DFT results

Calculations on Ba3Al2UO8 [P-3m1] with r2SCAN+U yield a size of the spin moment per uranium atom with spin-orbit interaction included of 1.58 μ_B and a net spin magnetisation including spin-orbit coupling of 1.92 μB per formula unit.

Calculations on K2NaPu3O12 [No. 166] with r2SCAN+U yield a size of the spin moment per plutonium atom with spin-orbit interaction included of 0.99 μ_B and a net spin magnetisation including spin-orbit coupling of 0.97 μB per formula unit.

With r2SCAN, we obtain for Tl3CuZn2F9 [No. 12] a size of the spin moment per copper atom with spin-orbit interaction included of 0.77 μ_B and a net spin magnetisation including spin-orbit coupling of 1.00 μB per formula unit.

Calculations on Hf3Zr3FeAl2 [No. 189] with r2SCAN yield a size of the spin moment per iron atom with spin-orbit interaction included of 1.43 μ_B.

Calculations on Na2FeSn(PO4)3 [No. 5] with r2SCAN+U yield a size of the spin moment per iron atom with spin-orbit interaction included of 4.00 μ_B.

With r2SCAN+rVV10, we obtain for Na2PuZr2Te6 [No. 12] a size of the spin moment per plutonium atom with spin-orbit interaction included of 4.86 μ_B and a size of the spin moment per zirconium atom with spin-orbit interaction included of 0.25 μ_B.

Calculations on NbMnNiPt [Pmmm] with r2SCAN yield a size of the spin moment per niobium atom with spin-orbit interaction included of 0.78 μ_B, a size of the spin moment per manganese atom with spin-orbit interaction included of 3.04 μ_B and a net spin magnetisation including spin-orbit coupling of 1.91 μB per formula unit.

Calculations on Pb2EuI6 [R-3m] with r2SCAN+rVV10 yield a size of the spin moment per europium atom with spin-orbit interaction included of 6.88 μ_B and a net spin magnetisation including spin-orbit coupling of 6.94 μB per formula unit.

Calculations on Tl3USb3S8 [R-3m] with r2SCAN+rVV10 yield a size of the spin moment per uranium atom with spin-orbit interaction included of 1.75 μ_B.

Calculations on Li2CePuCl8 [No. 10] with r2SCAN+U yield a size of the spin moment per cerium atom with spin-orbit interaction included of 0.98 μ_B, a size of the spin moment per plutonium atom with spin-orbit interaction included of 4.52 μ_B and a net spin magnetisation including spin-orbit coupling of 5.84 μB per formula unit.

With r2SCAN+U, we obtain for Na2NpO4 [No. 55] a size of the spin moment per neptunium atom with spin-orbit interaction included of 0.85 μ_B.

With r2SCAN, we obtain for NaEuPt2P2 [P63/mmc] a size of the spin moment per europium atom with spin-orbit interaction included of 6.62 μ_B and a net spin magnetisation including spin-orbit coupling of 6.65 μB per formula unit.

With r2SCAN+U+rVV10, we obtain for HgV2Cl4 [No. 12] a size of the spin moment per vanadium atom with spin-orbit interaction included of 2.47 μ_B.

With r2SCAN+rVV10, we obtain for K3BiNp2Se6 [No. 12] a size of the spin moment per neptunium atom with spin-orbit interaction included of 3.59 μ_B.

With r2SCAN+rVV10, we obtain for Fr2KGdI6 [No. 225] a size of the spin moment per gadolinium atom with spin-orbit interaction included of 6.97 μ_B and a net spin magnetisation including spin-orbit coupling of 6.97 μB per formula unit.

Calculations on Ce2ThN3 [No. 164] with r2SCAN yield a size of the spin moment per cerium atom with spin-orbit interaction included of 0.66 μ_B and a net spin magnetisation including spin-orbit coupling of 1.57 μB per formula unit.